RPBE ΔSCF on r2SCAN+rVV10 geometries predicts that a surface Ti atom (bonded to 5 N, and to S of the adsorbate; 0.1 Å below the adsorbate-free surface's top heavy atom) beside intact adsorbed MeSH on clean TiN(100) slab (surface coverage 0.86 nm⁻²) (remark: its lab check passed, but had no case like this) has an E_B(Ti 2p3/2) − E_B(substrate Ti 2p3/2) of 0.04 eV.